According to PBEsol, BaSrTi2O6 in Fm-3m has a ΔE relative to the P4/mmm ordered structure (33% unlike pairs) of 6.445 meV atom⁻¹. At the revTPSS level, NbFeBa2O6 in P4/mmm, tetragonal (P4/mmm ordering, 67% unlike pairs) (remark: doubtful: it includes the strain energy of another functional's geometry) shows a ΔE relative to the P4/mmm ordered structure (33% unlike pairs) of -1.739 meV atom⁻¹. According to LDA, Hf2SrBaO6 in P4/mmm, tetragonal (P4/mmm ordering, 67% unlike pairs) has a ΔE relative to the P4/mmm ordered structure (33% unlike pairs) of 1.632 meV atom⁻¹. According to MACE-MPA-0 (machine-learned potential), BiBa2ScO6 in P4/mmm, tetragonal (P4/mmm ordering, 67% unlike pairs) has a ΔE relative to the P4/mmm ordered structure (33% unlike pairs) of -19.22 meV atom⁻¹.